Computed values

crystal & symmetry & functional & result \\
\hline
Ge6HBr5 & P3m1 & vdW-DF-cx & formation energy from the elements -0.32 eV/atom \\
lanthanum magnesium beryllium silicide La2MgBe2Si4 & Cmmm, #65 & PBEsol & net magnetic moment μ 0.00 Bohr magnetons per atom \\